- Ga2AlAs3 in Imm2, -1.6% uniaxial strain along [010]: PBEsol+D3(BJ) energy difference ΔE with respect to the unstrained lattice 2.062 meV/atom, uniaxial stress σ (positive in tension) -1.869 GPa
- In3GaO6 in R3, biaxially strained by +3% in the (0001) plane, cell otherwise fixed: DFT (PBE) (remark: doubtful) energy difference ΔE with respect to the unstrained lattice 25.73 meV/atom
- InGaAsSb in Pmm2, biaxially strained by -2.4% in the (100) plane: PET-MAD-S 1.6 (machine-learned potential) energy difference ΔE with respect to the unstrained lattice 11.43 meV/atom, mean in-plane stress (negative in compression) -2.695 GPa
- CdZn4SSe4 in Imm2, applied [001]–[100] shear of +2.4%: SevenNet-l3i5+D3(BJ) (machine-learned potential) energy difference ΔE with respect to the unstrained lattice 1.104 meV/atom, shear stress component 0.640 GPa
- NaO in Immm, biaxially strained by -2.4% in the (010) plane: PET-MAD-S 1.6+D3(BJ) (machine-learned potential) energy difference ΔE with respect to the unstrained lattice 5.297 meV/atom, mean in-plane stress (negative in compression) -2.904 GPa
- In4Te2SeS, sheet, +1.5% uniaxial strain along a shortest lattice vector, other dimensions held: DFT (PBE) energy difference ΔE with respect to the unstrained lattice 0.819 meV/atom, in-plane uniaxial stress (+ tensile, − compressive) 0.664 N/m
- Pb4SnSe5 in I4/mmm, +0.8% biaxial strain in the (001) plane: DFT (LDA) energy difference ΔE with respect to the unstrained lattice 1.684 meV/atom, mean in-plane stress (negative in compression) 1.172 GPa
- RhCoAs in Pnma, ε = +3.6% along [010], all other strain components zero: DFT (PBE) (remark: doubtful) energy difference ΔE with respect to the unstrained lattice 13.44 meV/atom
- GaAl2 in P-3m1, ε_[0001] = -1.5%, uniaxial: PET-OMAD-S (machine-learned potential) energy difference ΔE with respect to the unstrained lattice 0.772 meV/atom, uniaxial stress σ (positive in tension) -1.028 GPa
- HfZrTi2O8 in C222, ε_[010] = +2%, uniaxial: DFT (PBEsol) energy difference ΔE with respect to the unstrained lattice 1.778 meV/atom, uniaxial stress σ (positive in tension) 2.424 GPa
- Sr2TiSnO6 in P4/m, -2.25% biaxial strain in the (110) plane: PET-OMat-S (machine-learned potential) energy difference ΔE with respect to the unstrained lattice 14.11 meV/atom, mean in-plane stress (negative in compression) -8.021 GPa
- Cu2InGaO4 in C2/m, ε_[001] = -1%, uniaxial: PET-OMAD-S (machine-learned potential) energy difference ΔE with respect to the unstrained lattice 0.579 meV/atom, uniaxial stress σ (positive in tension) -1.566 GPa
- Ge3Si7 in Cm, -2% biaxial strain in the (100) plane: Tersoff (force field) energy difference ΔE with respect to the unstrained lattice 10.04 meV/atom, mean in-plane stress (negative in compression) -3.959 GPa
- Ge2NPO in Cc, +1.2% biaxial strain in the (001) plane: DFT (PBEsol) energy difference ΔE with respect to the unstrained lattice 1.451 meV/atom, mean in-plane stress (negative in compression) 1.361 GPa
- CdHgSe2 in P-4m2, +1% biaxial strain in the (001) plane: DFT (r2SCAN) energy difference ΔE with respect to the unstrained lattice 0.609 meV/atom, mean in-plane stress (negative in compression) 0.385 GPa
- wurtzite InN, biaxially strained by +0.75% in the (10-10) plane: PET-OMat-S (machine-learned potential) energy difference ΔE with respect to the unstrained lattice 1.151 meV/atom, mean in-plane stress (negative in compression) 1.534 GPa
- SnGeSiN4 in P21/m, -3% biaxial strain in the (001) plane: MACE-MPA-0+D3(BJ) (machine-learned potential) energy difference ΔE with respect to the unstrained lattice 18.43 meV/atom, mean in-plane stress (negative in compression) -7.777 GPa
- delta′-Ti2N in I4_1/amd, biaxially strained by +3% in the (001) plane: PET-OMat-S (machine-learned potential) energy difference ΔE with respect to the unstrained lattice 29.05 meV/atom, mean in-plane stress (negative in compression) 11.19 GPa
- geikielite (MgTiO3) in R-3, ε_[11-20] = -1%, uniaxial: rigid-ion Morse (force field) energy difference ΔE with respect to the unstrained lattice 0.849 meV/atom, uniaxial stress σ (positive in tension) -2.554 GPa
- Zr4WC5 in R-3m, +1% biaxial strain in the (0001) plane: PET-OMAD-S (machine-learned potential) energy difference ΔE with respect to the unstrained lattice 3.457 meV/atom, mean in-plane stress (negative in compression) 4.520 GPa
- Tl3VSe4 in I-43m, biaxially strained by -1.5% in the (001) plane: DFT (LDA) energy difference ΔE with respect to the unstrained lattice 2.569 meV/atom, mean in-plane stress (negative in compression) -1.026 GPa
- PdAu7 in Cmmm, ε_[100] = -1%, uniaxial: EAM (force field) energy difference ΔE with respect to the unstrained lattice 0.490 meV/atom, uniaxial stress σ (positive in tension) -0.971 GPa
- GeSi4C4Sn in P3m1, biaxially strained by +2% in the (10-10) plane: MACE-MPA-0 (machine-learned potential) energy difference ΔE with respect to the unstrained lattice 7.079 meV/atom, mean in-plane stress (negative in compression) 4.114 GPa
- W2TiVO8 in Immm, biaxially strained by +2.4% in the (001) plane: PET-OMat-S (machine-learned potential) (remark: not the ground state; doubtful: it relaxed to a cell whose proportions differ from the given one's by over 8%) energy difference ΔE with respect to the unstrained lattice 19.60 meV/atom, mean in-plane stress (negative in compression) 10.80 GPa
- Co3Ni2Si10 in R-3m, biaxially strained by -4.5% in the (11-20) plane, cell otherwise fixed: GFN1-xTB (tight binding) energy difference ΔE with respect to the unstrained lattice 62.31 meV/atom, mean in-plane stress (negative in compression) -18.11 GPa
- FeCoNi2B2 in Fmm2, ε_[010] = +2.4%, uniaxial: SevenNet-l3i5 (machine-learned potential) energy difference ΔE with respect to the unstrained lattice 4.566 meV/atom, uniaxial stress σ (positive in tension) 6.724 GPa
- InGa4N5 in R3m, biaxially strained by -3% in the (0001) plane: GFN1-xTB (tight binding) energy difference ΔE with respect to the unstrained lattice 15.62 meV/atom, mean in-plane stress (negative in compression) -6.414 GPa
- LuAgSe2 in P2_12_12_1, ε = +2.4% along [100], all other strain components zero: DFT (PBEsol) energy difference ΔE with respect to the unstrained lattice 2.942 meV/atom, uniaxial stress σ (positive in tension) 1.796 GPa
- NaMgSb in P4/nmm, biaxially strained by -3.6% in the (001) plane, cell otherwise fixed: DFT (PBE) energy difference ΔE with respect to the unstrained lattice 17.97 meV/atom, mean in-plane stress (negative in compression) -2.970 GPa
- Al3PAs2 in P3m1, +1% biaxial strain in the (0001) plane: PBE+D3(BJ) energy difference ΔE with respect to the unstrained lattice 2.324 meV/atom, mean in-plane stress (negative in compression) 1.669 GPa
- Na4LiF5 in I4/mmm, biaxially strained by +1% in the (001) plane: PET-MAD-S 1.6 (machine-learned potential) energy difference ΔE with respect to the unstrained lattice 0.917 meV/atom, mean in-plane stress (negative in compression) 1.244 GPa
- Li2HfMoO6 in R3, ε_[0001] = -1.5%, uniaxial: DFT (PBEsol) energy difference ΔE with respect to the unstrained lattice 1.574 meV/atom, uniaxial stress σ (positive in tension) -2.938 GPa